Calculated properties

ωB97M-V/SMD//B3LYP-D4 run on HF-mediated Ge–Si bond scission in the SiGe model cluster Ge(SiH₃)(OH)₂-SiH₃ in water, explicit solvation by 2 extra waters, 1 molar etchant, direct channel, not via an adduct (remark: this method missed its lab check; ωB97M-V's barriers for Ge and SiGe are far above those from measured etch rates) finished: gas-phase electronic term ΔE‡_gas of the Gibbs energy of activation at 25 °C = 133.8 kJ/mol, ΔΔG‡_solv (continuum model, 25 °C) = -27.3 kJ/mol, zero-point energy contribution to the Gibbs free energy of activation at 25 °C = 1.4 kJ/mol, thermal enthalpy contribution to ΔG‡ at 25 °C = -1.6 kJ/mol, -TΔS term in the Gibbs free energy barrier at 25 °C = 51.6 kJ/mol
r2SCAN meta-GGA run on cubic diamond (carbon), C–Al complex (Cᵢ–Al(C)), charge -2, Cs symmetry, local vibrational mode: the highest of 5 found about its light atoms, mainly a stretch of C-C (remark: the defect has a further local mode, which wasn't calculated) finished: harmonic wavenumber ν̃ = 1850 cm⁻¹, harmonic LVM frequency (defect carbon as ¹³C instead of ¹²C) = 1814 cm⁻¹, wavenumber ν̃ in the harmonic approximation (C-13 replacing one C-12 atom 1.32 Å away from the defect's C) = 1819 cm⁻¹
rev-vdW-DF2 run on CH₃OH adsorbed on the MeCp-precovered Ir(211) surface (1.6 MeCp/nm²), lateral cell area: 1.82 nm² (remark: this method missed its lab check on clean surfaces) finished: Ead (negative = bound) = -0.79 eV
RPBE run on h-boron nitride (space group P6₃/mmc, hexagonal), N-on-B antisite, at the measured lattice, charge +2, D3h symmetry, atom: the defect's N, with 3 N as neighbours finished: highest local vibrational mode (LVM) frequency with only this atom allowed to move = 1093 cm⁻¹
transition-state theory on HSE06-D3(BJ)//r²SCAN+rVV10 run on hydroxylated α-Al₂O₃ (0001) with a bridging OH density of 15.3 nm⁻², reaction O-Ta(NtBu)(NEt2)2* + H2O → O-Ta(NtBu)(NEt2)(OH)* + HNEt2 (co-reactant's ligand exchange; following O-H* + Ta(NtBu)(NEt2)3 → O-Ta(NtBu)(NEt2)2* + HNEt2; the grafted Ta is bonded to one O and two OH of the surface), lateral cell size 1.37 nm² (remark: r2SCAN+rVV10 missed its lab check on barriers; a higher saddle may lie on the way; a lower path may exist) finished: log10(r/s⁻¹) per free site from the gas at 1 Torr and 100 °C = -7.4, log10(r/s⁻¹) per free site from the gas at 1 Torr and 200 °C = -5.4, log10(r/s⁻¹) per free site from the gas at 1 Torr and 300 °C = -4.1, log10(r/s⁻¹) per free site from the gas at 1 Torr and 400 °C = -3.2, log10(kf/s⁻¹) at 100 °C starting from the adsorbed pre-reaction complex = -5.8, log10(kf/s⁻¹) at 200 °C starting from the adsorbed pre-reaction complex = -2.0
HSE06 ΔSCF on r²SCAN geometries run on aluminium nitride, N–Zr complex (Nᵢ–Zr(Al)), charge -2, atom: N with 5 Al at 1.94 to 2.05 Å, 1 Zr at 2.12 Å and 3 N at 2.28 to 2.31 Å, part of the defect (remark: such values missed their lab check) finished: N 1s core-level binding energy shift from the defect-free crystal = -3.11 eV
HSE06+D3(BJ)//r²SCAN+rVV10 run on single Au adatom on Si(111):CH₃ with every top Si atom bearing one CH₃, without surface reaction (remark: the same calculation in r2SCAN+rVV10 missed its lab check; may include a change of the surface itself; an atom lies within the surface; the intact adatom is only metastable) finished: adsorption energy relative to the isolated gas-phase atom (positive = exothermic) = 0.42 eV
DFT (PBEsol) run on rutile TiO2 with 2 La for Ti and 1 W for Ti in 16 formula units, lowest arrangement found, stress-free, space group P1, the ideal rutile cell's axes a ≤ b, single domain at 0 K and fixed strain (remark: the same calculation in r2SCAN+rVV10 missed its lab check; the rutile cell is partly reconstructed; the rutile cell can't hold a distortion that may lower it; the cell is polar, so this may be a frozen ferroelectric's response; undoped rutile TiO2 comes out much too soft) finished: effective k value along a over ±1 MV/cm = 57.2, field-induced polarization along a at 1 MV/cm (stiffer sense) = 4.94 μC/cm2, energy storage density (ESD) at 1 MV/cm in the stiffer of the ±a directions = 2.46 J/cm³, induced polarization P_ind (1 MV/cm, E ∥ a, softer sense) = 5.02 μC/cm2, a-axis stored energy density U at 1 MV/cm for the softer polarity = 2.51 J/cm³
DD-PBE0 on HSE06 geometries run on gallium monoarsenide, Zn–Ga complex (Zn(Ga)–Ga(As)), Q = 0, S = 1/2, point group ~Cs (remark: probably depends on the cell's size) finished: total net spin on arsenic atoms = 0.47 electrons, total net spin on gallium atoms = 0.52 electrons, total net spin on zinc atoms = 0.00 electrons
rev-vdW-DF2 run on bare Rh(111) surface, ordered monolayer of the amine C12H27N (R-NH2 → RNH2*, R = dodecyl), packing density 4.6 molecules/nm², 2 per supercell (remark: this kind of calculation missed its lab check; such changes were mostly too negative) finished: work function shift relative to the uncoated surface = -3.15 eV
rev-vdW-DF2 run on hydroxylated monoclinic HfO2(-111), with 2.3 terminal OH and 2.3 bridging OH per nm², band of the O-H stretch of hydrogen-bonded OH bonded to two Hf (one mode per cell) at the reacting site before the step O-H* + AlMe3 → O-AlMe2* + CH4, 1.3 nm² cell finished: average bond length for the stretching mode = 1.012 angstrom
HSE06 on r²SCAN geometries run on amorphous oxide with a metal composition of In:Ga:Zn = 3:1:1, O atom (bonded to 2 In and 2 Ga at 1.86 to 2.33 Å), quenched structure 5, no defects (remark: such values missed their lab check; a learned potential made the glass) finished: ¹⁷O C_Q = -3.19 MHz
BEEF-vdW on rev-vdW-DF2 geometries run on wurtzite ZnO, clean (101̄0) surface, ordered monolayer of the carboxylic acid C13H23F3O2 (R-COOH → RCOO* + H*, R = 12,12,12-trifluorododecyl, H* on a surface anion), packing density 2.39 molecules/nm², 2 per supercell (remark: this kind of calculation missed its lab check; such changes were mostly too negative) finished: work function shift ΔΦ on coating (vacuum-level step, excluding band bending) = -0.60 eV
r²SCAN with half a core hole run on InGaZnO₄ in a low-density amorphous state at 4.75 g/cm³, O atom (neighbours Ga at 1.81 Å (which has 4 O), Zn at 1.90 Å (4 O), Zn at 1.92 Å (4 O)), undefected host, quenched structure no. 5, broadening width 1 eV, energies corrected to reproduce the experimental peak in ZnO (remark: not checked against measurements; a learned potential made the glass) finished: oxygen K-edge photoabsorption cross section at peak 1 of 3 = 1.55 Mb, oxygen K-edge photoabsorption cross section at peak 2 of 3 = 0.45 Mb, O K-edge NEXAFS cross section at the 3rd of 3 maxima = 0.53 Mb
r2SCAN meta-GGA run on amorphous Ga-Zn-O with Ga:Zn = 5:1, Ga atom (bonded to 4 O; 2.82 Å from the defect) at an O vacancy (charge 0; the missing O was bonded to 3 Ga and 1 Zn; nearest metals Ga at 1.4 Å, Ga at 1.8 Å, Zn at 2.6 Å, Ga at 2.8 Å and Ga at 3.5 Å) (remark: such values missed their lab check; a learned potential made the glass; includes a lasting rearrangement of the glass) finished: C_Q(⁷¹Ga) = 23.5 MHz, quadrupolar asymmetry = 0.42
optB88-vdW//rev-vdW-DF2 run on the reaction Ti(CH3)2Cp2* + H* → Ti(CH3)Cp2* + CH4* on N/Ti-terminated TiN(100) (remark: this method puts whole depositions too far uphill) finished: ΔE of reaction with adsorbates at infinite separation = -1.42 eV